{"formula": "gaseous GeMe3(OH)", "case": "name: hydroxytrimethylgermane", "xc": "binary-encounter-Bethe (BEB) theory on G0W0 levels//ωB97X-D3(BJ)", "remark": "not checked against measurements", "total electron-impact ionization cross section at 100 eV [Å²]": 14.6, "total electron-impact ionization cross section at 200 eV [Å²]": 11.5, "total electron-impact ionization cross section at 500 eV [Å²]": 6.71, "total electron-impact ionization cross section at 1000 eV [Å²]": 4.05}
{"formula": "a-In–Ga–Zn–O with cation ratio In:Ga:Zn = 5:1:6", "case": "nearest metal to an H on metal at interstitial H (charge -1)", "xc": "HSE06 ΔSCF on r2SCAN geometries", "remark": "not checked against measurements; a learned potential made the glass; without the cell's charged background, about 0.2 eV higher per unit of positive charge; some sites include a lasting rearrangement of the glass; most sites probably have a lower form", "core-level Zn 2p binding-energy shift (relative to its element's mean in the defect-free film, mean over the 14 sites where it's bonded to 3 O and 1 H) [eV]": 0.11, "core-level Zn 2p binding-energy shift (relative to its element's mean in the defect-free film, mean over the 4 sites where it's bonded to 4 O and 1 H) [eV]": 0.03}
{"formula": "MoCl₄ adsorbate on a tetragonal MoSi₂(112) slab with Si termination and a pre-existing I adlayer of 5.6 atoms nm⁻²", "case": "surface cell area 1.24 nm²", "xc": "optB88-vdW//rev-vdW-DF2", "remark": "the same calculation in rev-vdW-DF2 missed its lab check on clean surfaces; the surface itself rearranges; the layer rearranges into a higher form than its reference, and a lower one may exist; it may split as it lands; the search may have missed a lower arrangement of the layer", "change in adsorption energy from the clean surface (positive if weaker) [eV]": 2.11}
{"formula": "the gas-phase ligand exchange Ni(Me-amd)2 + SiH2Cl2 → Ni(Me-amd)Cl + SiH2ClN(C(CH3)(NCH3))(CH3)", "case": "Me-amd: N,N'-dimethylacetamidinate", "xc": "PW6B95-D3(BJ)//ωB97X-D3(BJ)", "remark": "not checked against measurements", "reaction enthalpy at 298 K [kJ/mol]": -15.5}